First-principles data

alpha-quartz SiO2, substitutional carbon impurity at the oxygen site (C_O), charge -2, C1 symmetry, local vibrational mode: the only one, in a phonon gap / r²SCAN / angle of the motion from the c axis (for the defect's C) 57 degrees